Simulation summary

Calculations on RbCrUO<sub>6</sub>(OH)·H<sub>2</sub>O (P2<sub>1</sub>/c) with DFT-r2SCAN yield a b-axis electron effective mass of 3.2 m₀ and an electron effective mass along the c axis of 10 m₀.
Calculations on C<sub>4</sub>O<sub>8</sub>N<sub>8</sub>Cl<sub>4</sub> (P2<sub>1</sub>/c) with r2SCAN+rVV10 yield an effective mass of electrons at an angle of 5° to the normal of the (100) plane of 47 m₀.
With DFT-r2SCAN, we obtain for LiBi(CO3)2 (R-3) an in-plane electron effective mass m*<sub>ab</sub> of 1.1 m₀ and an electron effective mass along the c axis of 6.2 m₀.
With DFT-r2SCAN, we obtain for CaYb(CN<sub>2</sub>)Cl<sub>2</sub> (Cm) an electron effective mass at 9° from [10−1] of 1.2 m₀, an electron effective mass at 8° from [101] of 1.3 m₀ and a b-axis electron effective mass of 1.8 m₀.
With DFT-r2SCAN, we obtain for Cs<sub>2</sub>Na<sub>3</sub>InO<sub>4</sub> (P2<sub>1</sub>/c) an electron effective mass at 29° from [101] of 0.35 m₀, a b-axis electron effective mass of 0.38 m₀ and an electron effective mass at 9° from [10−1] of 0.40 m₀.
Calculations on Li3Mg2MoO6 (C2/m) with r2SCAN+U yield a m<sub>e</sub>*[100] of 1.9 m₀, an effective mass of electrons along the ab-plane normal of 23 m₀ and a b-axis electron effective mass of 38 m₀.
With DFT-r2SCAN, we obtain for TlPaTiO<sub>5</sub> (C2/c) an electron effective mass at 3° from [101] of 20 m₀ and an electron effective mass at 2° from [10−1] of 32 m₀.
With r2SCAN+rVV10, we obtain for RbNaAgSb (P2<sub>1</sub>/m) a b-axis electron effective mass of 0.14 m₀, an electron effective mass m<sub>e</sub>* at 6° from a of 0.71 m₀ and an electron effective mass along a direction 6° from the reciprocal axis c* of 0.80 m₀.
With r2SCAN+rVV10, we obtain for NaTc<sub>2</sub>Br<sub>8</sub> (P-1) an electron effective mass m<sub>e</sub>* at 14° from a of 2.7 m₀ and an electron effective mass at 6° from [011] of 7.6 m₀.
With r2SCAN+U, we obtain for Li<sub>2</sub>FeGeO<sub>4</sub> (Pmn2<sub>1</sub>) an electron effective mass along the c axis of 0.44 m₀, a b-axis electron effective mass of 0.48 m₀ and a m<sub>e</sub>*[100] of 0.52 m₀.
With r2SCAN+rVV10, we obtain for ordered K<sub>0.5</sub>Li<sub>0.5</sub>PbBr<sub>3</sub> (R3) an in-plane electron effective mass m*<sub>ab</sub> of 1.1 m₀ and an electron effective mass along the c axis of 0.79 m₀.
With r2SCAN+rVV10, we obtain for NaBi<sub>2</sub>Cl<sub>7</sub> (P-1) an electron effective mass at 10° from [10−1] of 0.74 m₀, an electron effective mass at 11° from the normal to the ac plane of 1.3 m₀ and an electron effective mass at 20° from [101] of 2.2 m₀.
With r2SCAN+rVV10, we obtain for AgInSeS (I212121) an electron effective mass along the c axis of 0.10 m₀, a m<sub>e</sub>*[100] of 0.11 m₀ and a b-axis electron effective mass of 0.13 m₀.
Calculations on Mg<sub>2</sub>Ni<sub>3</sub>O<sub>8</sub> (C2/m) with r2SCAN+U yield a b-axis electron effective mass of 1.2 m₀, an electron effective mass m<sub>e</sub>* at 3° from a of 1.5 m₀ and an electron effective mass along a direction 3° from the reciprocal axis c* of 6.5 m₀.
With r2SCAN+rVV10, we obtain for Ca<sub>2</sub>InCl<sub>5</sub> (Cmcm) a m<sub>e</sub>*[100] of 0.73 m₀, an electron effective mass along the c axis of 1.7 m₀ and a b-axis electron effective mass of 5.5 m₀.
Calculations on Rb2SrBe2H8 (R-3m) with r2SCAN+rVV10 yield an in-plane electron effective mass m*<sub>ab</sub> of 0.82 m₀ and an electron effective mass along the c axis of 0.62 m₀.
Calculations on CsFeF<sub>3</sub> (C2/c) with r2SCAN+U yield an electron effective mass along the c axis of 20 m₀ and a m<sub>e</sub>*[100] of 37 m₀.
With DFT-r2SCAN, we obtain for α-CaAlF5 (C2/c) a b-axis electron effective mass of 0.57 m₀, an electron effective mass along the c axis of 0.57 m₀ and an effective electron mass along a* of 0.61 m₀.
With r2SCAN+rVV10, we obtain for ordered Ba<sub>0.8</sub>Sr<sub>0.2</sub>S (Immm) a m<sub>e</sub>*[100] of 0.43 m₀, a b-axis electron effective mass of 0.47 m₀ and an electron effective mass along the c axis of 0.47 m₀.
Calculations on FrCoTaO<sub>2</sub>F<sub>4</sub> (C2) with r2SCAN+U yield an electron effective mass along the c axis of 0.71 m₀ and a b-axis electron effective mass of 29 m₀.
With DFT-r2SCAN, we obtain for CaZr<sub>4</sub>O<sub>9</sub> (C2/m) a b-axis electron effective mass of 0.55 m₀ and an electron effective mass along the c axis of 2.3 m₀.
With r2SCAN+rVV10, we obtain for BeSc6Br10 (P-1) an effective electron mass along a direction 4° from [010] of 1.1 m₀, an effective mass of electrons at an angle of 18° to the normal of the (100) plane of 2.5 m₀ and an electron effective mass along a direction 7° from the reciprocal axis c* of 4.8 m₀.
With r2SCAN+rVV10, we obtain for LuOCl (R-3m) an in-plane electron effective mass m*<sub>ab</sub> of 0.93 m₀.
With r2SCAN+U, we obtain for La<sub>2</sub>NiScO<sub>6</sub> (P2<sub>1</sub>/c) a m<sub>e</sub>*[100] of 0.63 m₀ and a b-axis electron effective mass of 0.89 m₀.
Calculations on ordered Mg<sub>0.5</sub>Zn<sub>0.5</sub>Te (Pmc2<sub>1</sub>) with r2SCAN+rVV10 yield a m<sub>e</sub>*[100] of 0.14 m₀, an electron effective mass along the c axis of 0.22 m₀ and a b-axis electron effective mass of 0.24 m₀.
Calculations on ordered FeTe<sub>0.25</sub>Se<sub>0.75</sub> (Amm2) with r2SCAN+rVV10 yield a m<sub>e</sub>*[100] of 2.3 m₀, a b-axis electron effective mass of 2.4 m₀ and an electron effective mass along the c axis of 15 m₀.
Calculations on MgUI<sub>6</sub> (P-31m) with r2SCAN+rVV10 yield an in-plane electron effective mass m*<sub>ab</sub> of 10 m₀ and an electron effective mass along the c axis of 20 m₀.
Calculations on CrV<sub>16</sub>O<sub>41</sub> (Pmm2) with r2SCAN+U+rVV10 yield a b-axis electron effective mass of 2.8 m₀ and an electron effective mass along the c axis of 8.9 m₀.
Calculations on TlCuPaSe<sub>3</sub> (Cmcm) with r2SCAN+rVV10 yield a m<sub>e</sub>*[100] of 2.5 m₀, a b-axis electron effective mass of 6.0 m₀ and an electron effective mass along the c axis of 12 m₀.
Calculations on LaP5 (P21/m) with DFT-r2SCAN yield an electron effective mass at 10° from [101] of 0.30 m₀, an electron effective mass at 4° from [10−1] of 0.68 m₀ and a b-axis electron effective mass of 1.1 m₀.
With DFT-r2SCAN, we obtain for Ga2SnF8 (P-3m1) an in-plane electron effective mass m*<sub>ab</sub> of 2.0 m₀ and an electron effective mass along the c axis of 0.50 m₀.
With r2SCAN+U, we obtain for Li2CoRh2O6 (C2/m) a b-axis electron effective mass of 2.6 m₀.